{"formula": "MgZnO2 (Pmc21) with In on 12.5% of the Zn sites (2.6×10²¹ cm⁻³)", "case": "ordered alloy, periodic array of neutral dopants, at the undoped r2SCAN lattice, no spin-orbit coupling", "xc": "TASK on r²SCAN geometries", "remark": "not checked against measurements", "spectral weight of the band crossing E_F after unfolding [%]": 65, "In character of the band at the Fermi surface [%]": 28, "fraction of the band on the replaced host atom prior to doping, at the Fermi surface [%]": 4.3}
{"formula": "CdTe (F-43m) with Sb on 6.25% of the Te sites (9.0×10²⁰ cm⁻³)", "case": "periodic array of neutral dopants, at the undoped r2SCAN+rVV10 lattice, no spin-orbit coupling", "xc": "HSE06 on r²SCAN geometries", "remark": "not checked against measurements", "spectral weight of the band crossing E_F after unfolding [%]": 64, "Sb character of the band at the Fermi surface [%]": 22, "fraction of the band on the replaced host atom prior to doping, at the Fermi surface [%]": 5.3}
{"formula": "Si3Ge (space group P-4m2) in which In replaces 0.521% of the Si atoms (1.9×10²⁰ cm⁻³)", "case": "ordered alloy, periodic array of neutral dopants, site beside 2 Si and 2 Ge, at the undoped r2SCAN lattice, site symmetry mm2, no spin-orbit coupling", "xc": "TASK on r²SCAN geometries", "remark": "not checked against measurements; another form is close in energy, and other methods may prefer it", "spectral weight of the band crossing E_F after unfolding [%]": 64, "In character of the band at the Fermi surface [%]": 5.1, "fraction of the band on the replaced host atom prior to doping, at the Fermi surface [%]": 0.3}
{"formula": "F-43m phase of ZnTe with Br-for-Te substitution at 6.25% of the Te positions (doping level 1.1×10²¹ cm⁻³)", "case": "periodic array of neutral dopants, at the undoped r2SCAN+rVV10 lattice, no spin-orbit coupling", "xc": "DFT-r2SCAN", "remark": "not checked against measurements; the band is ill-defined at some k-points", "spectral weight of the band crossing E_F after unfolding [%]": 62, "Br character of the band at the Fermi surface [%]": 5.3, "fraction of the band on the replaced host atom prior to doping, at the Fermi surface [%]": 2.9}